Computed values

According to r2SCAN+rVV10, an α-In<sub>2</sub>Se<sub>3</sub>-type Ga<sub>2</sub>Se<sub>2</sub>Te monolayer ordered Se-Ga-Se-Ga-Te upward (polar form with its fourfold metal at the bottom, uniform polarization reversal at fixed lattice, starting from fourfold metal below and sixfold above, s = path length over all atoms) (remark: not checked against measurements) has a height of the middle anion above the metals' mean at s = 0.39 Å of 0.37 Å, a height of the middle anion above the metals' mean at s = 0.73 Å of 0.33 Å, a height of the middle anion above the metals' mean at s = 1.08 Å of 0.27 Å, a height of the middle anion above the metals' mean at s = 1.44 Å of 0.19 Å, a height of the middle anion above the metals' mean at s = 1.8 Å of 0.11 Å and a height of the middle anion above the metals' mean at s = 2.21 Å of 0.04 Å.